Computed values

According to DFT-PBEsol, Ni2PtAu9 (space group C2/m) has a volume of 15.8 Å³/atom. At the DFT-PBEsol level, SrSnF₆ (space group Fm-3m) shows a volume of 20.9 Å³/atom.